Relaxed structures from a DFT study of these cases:
- H2 adsorbed on a full inhibitor layer of CF3COOH (bound by CF3COOH + OH* → C2O2F3* + H2O; 0.7 per nm²) on methylated amorphous SiO2 (a model of SiOCH), with 2.8 Si-CH3 and 1.4 OH per nm²
- the reaction C2F3O2* + H2 → CF3COOH + H* at a full inhibitor layer of CF3COOH (bound by CF3COOH + OH* → C2O2F3* + H2O; 0.7 per nm²) on methylated amorphous SiO2 (a model of SiOCH), with 2.8 Si-CH3 and 1.4 OH per nm²

They can include metastable forms and reference structures, such as a clean host or a free molecule. Learned potentials proposed many of the starting structures, and made any amorphous part.

A slab (C6F3H19O57Si29), relaxed in r2SCAN+rVV10 with the first 34 atoms held:
114
Lattice="12.0481 0 0 -0.1842 12.0409 0 0 0 27.5" pbc="T T F"
H 6.495 8.504 6
H 1.397 2.37 6.221
H 5.891 4.253 6.189
H 11.44 11.547 6.235
O 0.269 11.591 6.618
O 0.771 2.226 6.933
O 8.161 3.645 7.092
H 10.633 4.226 7.212
Si 6.606 3.958 7.436
Si 6.571 8.685 7.449
Si 0.771 0.764 7.654
O 7.192 10.182 7.743
H 2.94 4.14 7.884
Si 9.444 3.98 8.027
O 5.941 2.668 8.148
O 7.549 7.546 8.092
O 5.076 8.57 8.086
O 2.237 0.405 8.21
O 6.488 5.182 8.481
O 9.145 0.083 8.704
O 11.695 0.874 8.784
O 9.067 5.368 8.81
O 3.884 10.753 8.875
O 9.703 2.679 8.951
Si 7.654 6.183 8.968
Si 7.948 10.878 9
Si 3.326 0.06 9.347
Si 10.2 1.178 9.301
Si 4.285 9.267 9.312
O 8.806 9.659 9.647
O 2.968 8.441 9.835
O 6.863 11.426 10.101
O 5.329 9.28 10.562
O 2.308 11.819 10.685
Si 3.014 4.297 9.331
O 3.005 5.892 9.468
O 4.474 1.164 9.66
Si 5.365 2.515 9.667
O 4.384 3.747 9.989
O 1.804 3.591 10.153
O 7.307 6.46 10.517
Si 2.85 7.023 10.58
O 6.54 2.628 10.802
O 10.325 1.091 10.905
Si 9.201 9.48 11.214
O 1.41 6.791 11.294
O 10.677 10.024 11.491
O 11.733 3.263 11.552
O 4.141 7.028 11.576
Si 1.309 3.31 11.672
O 9.018 7.967 11.718
Si 7.089 11.466 11.715
Si 10.471 2.34 11.922
O 9.041 3.154 11.879
Si 4.97 8.399 11.919
Si 7.574 2.413 12.032
Si 7.674 7.089 11.952
Si 2.008 0.285 12.138
O 7.933 0.848 12.062
O 8.179 10.356 12.098
O 1.966 1.921 12.22
O 0.312 11.823 12.308
O 6.412 7.964 12.515
O 1.694 4.571 12.645
O 5.862 11.267 12.743
Si 1.161 6.117 12.756
Si 11.451 10.597 12.786
O 3.984 9.232 12.882
O 8.004 5.961 13.035
O 2.759 11.59 13.228
O 0.275 9.346 13.299
O 10.764 1.814 13.42
O 11.7 6.117 13.357
O 7.058 2.764 13.528
H 9.199 3.895 13.723
O 1.932 7.162 13.747
O 10.412 11.234 13.897
Si 3.351 10.271 13.964
Si 10.258 0.685 14.443
Si 1.139 8.468 14.359
Si 5.951 11.249 14.411
O 9.161 4.267 14.614
Si 8.5 5.766 14.576
H 7.034 9.121 14.731
H 8.267 10.371 14.715
O 8.739 1.002 14.813
O 6.196 0.736 14.92
Si 7.341 1.874 14.901
Si 11.304 6.468 14.939
O 2.268 9.486 14.888
O 9.713 6.795 14.959
O 4.527 10.707 14.955
C 7.262 10.137 15.056
O 1.09 0.347 15.277
H 6.229 5.459 15.434
O 0.061 7.84 15.389
H 11.412 4.152 15.747
C 7.1 6.045 15.729
H 6.819 7.1 15.703
O 11.044 0.904 15.907
C 0.292 0.703 16.095
H 0.877 5.029 16.053
C 11.835 5.107 16.056
H 7.242 10.159 16.148
C 7.232 2.767 16.494
H 6.313 3.349 16.562
H 8.083 3.413 16.683
H 7.356 5.799 16.76
H 11.526 5.303 17.085
H 7.191 2.003 17.275
C 0.674 1.006 17.56
F 1.961 0.768 17.77
F 0.425 2.295 17.841
F 12.002 0.25 18.399
